When Au and Zr on each other's sites in ZrAu2 (space group I4/mmm) (charge: 0) is calculated with r²SCAN, the energy to exchange two nearby atoms is 2.12 eV. We ran r²SCAN on Mg and Y on each other's sites in YMg2Ni9 (space group R-3m) (charge: 0) and found that its energy to exchange two nearby atoms is 0.79 eV. We ran r²SCAN on the C_O + O_C antisite pair in aragonite-type barium carbonate (charge: 0) and found that its energy to exchange two nearby atoms is 15.00 eV. When the Ga_Ir + Ir_Ga antisite pair in CsCl-type IrGa (charge: 0) is calculated with r²SCAN, the energy to exchange two nearby atoms is 2.38 eV. When the In_O + O_In antisite pair in indium monoxide (space group I4/mmm, No. 139) (charge: 0) is calculated with r²SCAN (remark: ends as another defect, in which an exchanged atom lies far from the site that it was given), the energy to exchange two nearby atoms is 6.96 eV. When the O_S + S_O antisite pair in titanyl sulfate (space group C2/c, No. 15) (charge: 0) is calculated with r²SCAN (remark: ends as another defect, in which an exchanged atom lies far from the site that it was given), the energy to exchange two nearby atoms is 8.62 eV. We ran r²SCAN on the Mg_Ti + Ti_Mg antisite pair in Mg4TiN4 (space group P-1, No. 2) (charge: 0) and found that its energy to exchange two nearby atoms is 1.23 eV. When the In_Pt + Pt_In antisite pair in Pt5InP (space group P4/mmm, No. 123) (charge: 0) is calculated with r²SCAN, the energy to exchange two nearby atoms is 2.79 eV. We ran r²SCAN on the Al_Sr + Sr_Al antisite pair in Sr8Al7 (space group P2_13, No. 198) (charge: 0) (remark: ends as another defect, in which an exchanged atom lies far from the site that it was given) and found that its energy to exchange two nearby atoms is 2.39 eV. We ran r²SCAN on the Co_Si + Si_Co antisite pair in ZrCoSi (space group Pnma, No. 62) (charge: 0) and found that its energy to exchange two nearby atoms is 2.44 eV. When the Ca_Zn + Zn_Ca antisite pair in Ca4ZnO5 (space group I4, No. 79) (charge: 0) is calculated with r²SCAN, the energy to exchange two nearby atoms is -0.01 eV. We ran r²SCAN on Cu and Mg on each other's sites in Cu2MgSiSe4 (space group Pmn21) (charge: 0) and found that its energy to exchange two nearby atoms is 0.27 eV. We ran r²SCAN on the Ba_W + W_Ba antisite pair in Ba2WO3F4 (space group Cc, No. 9) (charge: 0) (remark: ends as another defect, in which an exchanged atom lies far from the site that it was given) and found that its energy to exchange two nearby atoms is 4.68 eV. We ran r2SCAN+U on the Ni_Sr + Sr_Ni antisite pair in SrNiP2O7 (space group P2_1/c, No. 14) (charge: 0) and found that its energy to exchange two nearby atoms is 2.37 eV. We ran r²SCAN on Ga and Pd on each other's sites in Sc4Pd3Ga (space group R-3m) (charge: 0) and found that its energy to exchange two nearby atoms is 0.05 eV. We ran r2SCAN+U on the Ca_Fe + Fe_Ca antisite pair in distorted infinite-layer CaFeO2 (charge: 0) and found that its energy to exchange two nearby atoms is 1.85 eV. We ran r²SCAN on Sc and Ti on each other's sites in ScTiFe4 (space group F-43m) (charge: 0) and found that its energy to exchange two nearby atoms is 0.08 eV. When Bi and Si on each other's sites in Bi2Si3O9 (space group P63/m) (charge: 0) is calculated with r²SCAN, the energy to exchange two nearby atoms is 2.70 eV. When Ag and Ge on each other's sites in Ag2GeS3 (space group Cmc21) (charge: 0) is calculated with r²SCAN, the energy to exchange two nearby atoms is 2.40 eV. We ran r²SCAN on the La_Si + Si_La antisite pair in La4Si2O7S3 (space group I4_1/amd, No. 141) (charge: 0) (remark: ends as another defect, in which an exchanged atom lies far from the site that it was given) and found that its energy to exchange two nearby atoms is 6.09 eV. We ran r2SCAN+rVV10 on the Bi_Mg + Mg_Bi antisite pair in α-magnesium bismuthide (charge: 0) and found that its energy to exchange two nearby atoms is 3.47 eV. When the Ga_Ru + Ru_Ga antisite pair in YRuGa3 (space group Pm-3m, No. 221) (charge: 0) is calculated with r²SCAN, the energy to exchange two nearby atoms is 1.91 eV. We ran r²SCAN on In and Pd on each other's sites in Y5Pd2In4 (space group Pbam) (charge: 0) and found that its energy to exchange two nearby atoms is 1.21 eV. When the Hf_Zr + Zr_Hf antisite pair in HfZr3O8 (space group P-1, No. 2) (charge: 0) is calculated with r²SCAN, the energy to exchange two nearby atoms is 0.00 eV.